r2SCAN+U run on nickelpicromerite (K2Ni(SO4)2·6H2O) finished: electric field gradient V_zz at K = 0.64 ×10²¹ V/m², asymmetry parameter of the electric field gradient at K = 0.73, K quadrupolar coupling constant C_Q (absolute value) = 0.931 MHz, highest pure quadrupole resonance frequency of potassium = 0.505 MHz, electric field gradient V_zz at Ni = -3.38 ×10²¹ V/m², asymmetry parameter of the electric field gradient at Ni = 0.24
hybrid DFT (HSE06) run on InSb2Se in P21/m finished: calculated energy gap = 0.00 eV